Simulation summary

r2SCAN+rVV10 run on polar o-phase (Pca21) HfO2 (001) film with 4 layers of metal ions and vacuum on both sides, P ∥ c, 1×2 cell, 1 O²⁻ moved (P− face → P+ face) per 52 Å² (remark: not checked against measurements; it may have no barrier to the lower form; only metastable) finished: cation layer 1–2 spacing (numbering from the +P face) = 2.423 angstrom, cation layer 2–3 spacing (numbering from the +P face) = 2.505 angstrom, cation layer 3–4 spacing (numbering from the +P face) = 2.441 angstrom